Calculated properties

1. hexafluoroacetylacetone (enol) adsorbed on Ir(111), with a quarter layer of O in fcc hollows (2×2), coverage 0.98 per nm², intact: r2SCAN+rVV10 (remark: a bond of the surface opens) shortest O(adsorbate)-Ir(surface) bond length 2.14 Å, shortest C(adsorbate)-Ir(surface) bond length 2.15 Å, shortest C(adsorbate)-O(surface) bond length 1.33 Å, largest C-C bond length change, adsorbed minus free molecule 0.188 Å, largest Δr(C–O) upon adsorption 0.184 Å, largest Δr(O–H) upon adsorption -0.038 Å